The complex formed by substitutional lanthanum on the hafnium site and an interstitial hydrogen atom in hafnon (hafnium silicate) (charge -1, spin 1/2, about C1 symmetry, nucleus: Hf with 8 O at 2.10 to 2.40 Å, 4.07 Å from the atom with the most spin) was studied in r2SCAN on HSE06 geometries (remark: this charge is never the stable one), where its site spin magnetisation (Voronoi-cell integration) equals 0.011 electrons.
Within DD-PBE0 on HSE06 geometries, the complex formed by substitutional hafnium on the aluminum site and a vacant aluminum site in wurtzite aluminum nitride in P63mc, No. 186 (charge 0, spin 1, about Cs symmetry, nucleus: Al with 4 N at 1.87 to 1.89 Å, 1.87 Å from the atom with the most spin, mean of 2 alike, the lower in isotropic coupling's size of 2 such) is found to have a site spin magnetisation (Voronoi-cell integration) of 0.001 electrons.
Within r2SCAN on HSE06 geometries, Ta on Hf's site next to interstitial N in monoclinic HfO2 in P21/c (charge +1, spin 1/2, about C1 symmetry, nucleus: Hf with 6 O at 2.03 to 2.24 Å and 1 N at 2.20 Å, 2.2 Å from the atom with the most spin) (remark: this charge is never the stable one) is found to have a site spin magnetisation (Voronoi-cell integration) of 0.001 electrons.
The complex formed by substitutional nitrogen on the carbon site and substitutional sulfur on the carbon site in 4H-silicon carbide in P63mc, No. 186 (4H polytype, charge 0, spin 1/2, on the hexagonal site of C and the quasi-cubic site of C, about Cs symmetry, nucleus: Si with 4 C at 1.88 to 1.90 Å, 2.75 Å from the atom with the most spin, mean of 2 alike) was studied in HSE (remark: probably depends on the cell's size), where its site spin magnetisation (Voronoi-cell integration) equals 0.061 electrons, its Ns↑ − Ns↓ in the atom's PAW sphere equals 0.002 electrons, its site-projected net spin of p character (PAW sphere) equals 0.004 electrons and its d-orbital spin population in the atom's PAW sphere equals 0.013 electrons.
Within HSE, a mercury substitutional in diamond-cubic germanium (at the measured lattice, charge -1, spin 1/2, about Cs symmetry, nucleus: Ge with 3 Ge at 2.42 to 2.45 Å and 1 Hg at 2.51 Å, 4.1 Å from the atom with the most spin, mean of 2 alike) (remark: probably depends on the cell's size; sensitive to the k-mesh) is found to have a site spin magnetisation (Voronoi-cell integration) of 0.043 electrons, a Ns↑ − Ns↓ in the atom's PAW sphere of 0.002 electrons, a site-projected net spin of p character (PAW sphere) of 0.022 electrons and a d-orbital spin population in the atom's PAW sphere of 0.002 electrons.
Within r2SCAN on HSE06 geometries, the complex formed by a zinc substitutional and an interstitial lithium atom in silicon-I (charge 0, spin 1/2, about C1 symmetry, nucleus: Si with 4 Si at 2.36 to 2.37 Å, 5.91 Å from the atom with the most spin) (remark: probably depends on the cell's size) is found to have a site spin magnetisation (Voronoi-cell integration) of 0.029 electrons.
The complex formed by antisite phosphorus on the indium sublattice and antisite phosphorus on the indium sublattice in zinc-blende indium phosphide (charge -1, spin 1/2, about C1 symmetry, nucleus: P with 3 In at 2.54 to 2.56 Å and 1 P at 2.70 Å, 2.7 Å from the atom with the most spin) was studied in r2SCAN on HSE06 geometries (remark: this charge is never the stable one), where its site spin magnetisation (Voronoi-cell integration) equals 0.195 electrons.
The complex formed by substitutional hafnium on the silicon site and substitutional phosphorus on the silicon site in α-quartz silica (charge 0, spin 1/2, about C1 symmetry, nucleus: P with 4 O at 1.58 to 1.73 Å, part of the defect and with the most spin) was studied in DD-PBE0 on HSE06 geometries (remark: this charge is never the stable one), where its site spin magnetisation (Voronoi-cell integration) equals 0.561 electrons.
Substitutional rhodium on the titanium site in rutile titanium dioxide (charge +1, spin 1, about Cs symmetry, nucleus: Rh with 6 O at 1.82 to 1.99 Å, part of the defect and with the most spin) was studied in r2SCAN on HSE06 geometries, where its site spin magnetisation (Voronoi-cell integration) equals 1.016 electrons.
Within r2SCAN on HSE06 geometries, the complex formed by substitutional fluorine on the oxygen site and a vacant oxygen site in hexagonal lanthana (charge -1, spin 1, on the O site with 6 La at a mean 2.73 Å and the O site with 4 La at a mean 2.39 Å, about Cs symmetry, nucleus: La with 6 O at 2.41 to 3.04 Å, with the most spin) is found to have a site spin magnetisation (Voronoi-cell integration) of 0.503 electrons.
The complex formed by substitutional lanthanum on the zirconium site and substitutional lanthanum on the zirconium site in HZO (HfZrO4) in Pc, No. 7 (polar orthorhombic phase, Hf and Zr in alternate (001) planes, charge -1, spin 1/2, about C1 symmetry, nucleus: La with 8 O at 2.23 to 2.97 Å, part of the defect, 5.79 Å from the atom with the most spin) was studied in r2SCAN on HSE06 geometries (remark: this charge is never the stable one), where its site spin magnetisation (Voronoi-cell integration) equals 0.000 electrons.
The complex formed by substitutional germanium on the silicon site and substitutional germanium on the silicon site in beta-silicon nitride (charge -1, spin 1/2, about C1 symmetry, nucleus: Si with 4 N at 1.66 to 1.74 Å, 3.07 Å from the atom with the most spin) was studied in PBEsol on HSE06 geometries (remark: this charge is never the stable one), where its site spin magnetisation (Voronoi-cell integration) equals 0.033 electrons.
Within DD-PBE0 on HSE06 geometries, N on As's site next to O on As's site in zinc-blende GaAs in F-43m (charge 0, spin 1/2, about Cs symmetry, nucleus: Ga with 4 As at 2.45 to 2.46 Å, 4.06 Å from the atom with the most spin, mean of 2 alike) (remark: this charge is never the stable one) is found to have a site spin magnetisation (Voronoi-cell integration) of 0.022 electrons.
The complex formed by substitutional boron on the silicon site and antisite nitrogen on the oxygen sublattice in sinoite (disilicon dinitride oxide) (charge -1, spin 1/2, about C1 symmetry, nucleus: Si with 1 O at 1.63 Å and 3 N at 1.70 to 1.75 Å, 3.93 Å from the atom with the most spin) was studied in PBEsol on HSE06 geometries, where its site spin magnetisation (Voronoi-cell integration) equals 0.006 electrons.
The complex formed by substitutional aluminum on the gallium site and substitutional iron on the gallium site in wurtzite gallium nitride (charge 0, spin 5/2, about C1 symmetry, nucleus: Fe with 4 N at 1.96 to 1.97 Å, part of the defect and with the most spin) was studied in DD-PBE0 on HSE06 geometries, where its site spin magnetisation (Voronoi-cell integration) equals 4.069 electrons.
Substitutional zinc on the yttrium site in C-type yttria (charge -2, spin 1/2, on the Y site with 6 O at a mean 2.28 Å, about C1 symmetry, nucleus: Y with 6 O at 2.25 to 2.35 Å, 3.17 Å from the atom with the most spin) was studied in HSE (remark: this charge is never the stable one), where its site spin magnetisation (Voronoi-cell integration) equals 0.080 electrons, its Ns↑ − Ns↓ in the atom's PAW sphere equals 0.005 electrons, its site-projected net spin of p character (PAW sphere) equals 0.016 electrons, its d-orbital spin population in the atom's PAW sphere equals 0.040 electrons and its f-electron spin density integrated over the atomic PAW sphere equals 0.005 electrons.
Within r2SCAN on HSE06 geometries, C on Al's site next to F on O's site in alpha-Al2O3 in R-3c (charge +3, spin 1/2, about C1 symmetry, nucleus: Al with 6 O at 1.83 to 2.00 Å, 1.88 Å from the atom with the most spin) is found to have a site spin magnetisation (Voronoi-cell integration) of -0.008 electrons.
The complex formed by substitutional calcium on the gallium site and substitutional iron on the gallium site in monoclinic gallium(III) oxide (charge -1, spin 5/2, on the Ga site with 6 O at a mean 2.00 Å and the Ga site with 6 O at a mean 2.00 Å, about C1 symmetry, nucleus: O with 2 Ga at 1.82 to 1.92 Å and 1 Fe at 1.98 Å, 1.98 Å from the atom with the most spin) was studied in r2SCAN on HSE06 geometries, where its site spin magnetisation (Voronoi-cell integration) equals 0.136 electrons.
Within PBEsol on HSE06 geometries, the complex formed by substitutional aluminum on the silicon site and substitutional yttrium on the zirconium site in zircon-type ZrSiO4 (charge -1, spin 1/2, about Cs symmetry, nucleus: Y with 8 O at 2.18 to 2.41 Å, part of the defect, 2.3 Å from the atom with the most spin) is found to have a site spin magnetisation (Voronoi-cell integration) of -0.004 electrons.
Within DD-PBE0 on HSE06 geometries, the complex formed by substitutional magnesium on the gallium site and substitutional oxygen on the phosphorus site in zinc-blende gallium phosphide (charge -1, spin 1/2, about Cs symmetry, nucleus: Ga with 3 P at 2.36 to 2.38 Å, with the most spin) is found to have a site spin magnetisation (Voronoi-cell integration) of 0.386 electrons.
Within DD-PBE0 on HSE06 geometries, substitutional cadmium on the indium site in bixbyite indium(III) oxide (charge 0, spin 1/2, on the In site with 6 O at a mean 2.19 Å, about C2 symmetry, nucleus: In with 6 O at 2.14 to 2.23 Å, 4.33 Å from the atom with the most spin, mean of 2 alike) is found to have a site spin magnetisation (Voronoi-cell integration) of -0.002 electrons.
The complex formed by substitutional fluorine on the oxygen site and substitutional nitrogen on the oxygen site in monoclinic zirconium dioxide in P21/c, No. 14 (charge -1, spin 1/2, on the O site with 4 Zr at a mean 2.21 Å and the O site with 3 Zr at a mean 2.09 Å, about C1 symmetry, nucleus: Zr with 7 O at 2.06 to 2.30 Å, 5.7 Å from the atom with the most spin) was studied in r2SCAN on HSE06 geometries, where its site spin magnetisation (Voronoi-cell integration) equals 0.013 electrons.
Substitutional silver on the silicon site in zinc-blende SiGe (an ordered alloy, charge -1, spin 1, about C3v symmetry, nucleus: Ge with 3 Si at 2.36 to 2.37 Å and 1 Ag at 2.44 Å, 2.44 Å from the atom with the most spin) was studied in PBEsol on HSE06 geometries (remark: the ground state is unsure), where its site spin magnetisation (Voronoi-cell integration) equals 0.018 electrons.